ScPSe₂S₂ (No. 2)
functional: r2SCAN+rVV10
in-plane electron mass: 0.76 m_0
me* (DOS): 1.8 m_0
conduction band effective density of states Nc at 300 K: 6.2e+19 per cm³
energy difference between the first and second conduction bands: 0.60 eV
hole effective mass mp*: 2.1 m_0
effective hole mass in the layer plane: 1.9 m_0

Zr₂TeSe₃ (No. 9)
functional: r2SCAN+rVV10
in-plane electron mass: 0.37 m_0
me* (DOS): 1.1 m_0
conduction band effective density of states Nc at 300 K: 2.9e+19 per cm³
energy difference between the first and second conduction bands: 0.00 eV
hole effective mass mp*: 0.32 m_0
effective hole mass in the layer plane: 0.22 m_0

C12H8Eu2N4O14 (C2/c)
functional: r2SCAN+rVV10
in-plane electron mass: 22 m_0
me* (DOS): 9.1 m_0
conduction band effective density of states Nc at 300 K: 6.9e+20 per cm³
gap to the next-higher conduction band in the same spin channel: 0.00 eV
energy of the opposite-spin conduction band minimum above the CBM: 3.10 eV
hole effective mass mp*: 4.8 m_0

TaSe₂ (tantalum diselenide) (No. 42)
functional: r2SCAN+rVV10
in-plane electron mass: 1.4 m_0
me* (DOS): 2.7 m_0
conduction band effective density of states Nc at 300 K: 1.1e+20 per cm³
gap to the next-higher conduction band in the same spin channel: 0.24 eV
hole effective mass mp*: 1.4 m_0
effective hole mass in the layer plane: 1.1 m_0